{"formula": "AsCHfTi", "sg": "P6₃mc", "xc": "r2SCAN", "reflectance (λ = 450 nm) [%]": 42, "reflectance (λ = 550 nm) [%]": 43, "reflectance (λ = 633 nm) [%]": 42, "reflectance (λ = 650 nm) [%]": 43}
{"formula": "Al₃Ga₂Hf₂", "sg": "C2/m", "xc": "r2SCAN", "reflectance (λ = 450 nm) [%]": 52, "reflectance (λ = 550 nm) [%]": 50, "reflectance (λ = 633 nm) [%]": 51, "reflectance (λ = 650 nm) [%]": 51}
{"formula": "CeCo₂Ge₂", "sg": "I4/mmm", "xc": "r2SCAN", "reflectance (λ = 450 nm) [%]": 37, "reflectance (λ = 550 nm) [%]": 41, "reflectance (λ = 633 nm) [%]": 48, "reflectance (λ = 650 nm) [%]": 49}
{"formula": "NiSe₆Zr₂", "sg": "C2/m", "xc": "r2SCAN+rVV10", "reflectance (λ = 450 nm) [%]": 31, "reflectance (λ = 550 nm) [%]": 32, "reflectance (λ = 633 nm) [%]": 31, "reflectance (λ = 650 nm) [%]": 32}